## D022 Pd3V (space group No. 139), biaxially strained by -1% in the (001) plane
r²SCAN results
strain perpendicular to the (001) plane: 1.119 %

## Co2GaHf (space group No. 123), biaxially strained by +1.5% in the (001) plane
r²SCAN results
strain perpendicular to the (001) plane: -2.110 %

## BiIn (space group No. 129), biaxially strained by +2.4% in the (001) plane
PBEsol results
strain perpendicular to the (001) plane: -3.859 %

## CSi7 (space group No. 115), biaxially strained by -0.5% in the (001) plane
r²SCAN results
strain perpendicular to the (001) plane: 0.350 %

## Ir2VZn (space group No. 123), biaxially strained by -2% in the (001) plane
r²SCAN results
strain perpendicular to the (001) plane: 2.930 %

## anatase (O2Ti), biaxially strained by +0.8% in the (001) plane
PBEsol results
strain perpendicular to the (001) plane: -1.186 %

## LiGaSeS (space group I212121), -0.75% biaxial strain in the (001) plane
r²SCAN results
strain perpendicular to the (001) plane: 0.909 %

## AlCuSe4Sn (space group No. 82), biaxially strained by -2% in the (001) plane
HSE06 results
strain perpendicular to the (001) plane: 1.890 %